tetragonal BeZnGe₂N₄ in I4̄, No. 82, Mn atom occupying a Zn lattice site, equilibrated with the crystal's decomposition phases by r2SCAN with HSE06 band edges -> midgap formation energy 0.72 eV
Ba3ZnON2 in P4/mmm, F on O's site, in the growth that favours it most by r2SCAN with HSE06 band edges (remark: further charges may be stable) -> midgap formation energy -0.25 eV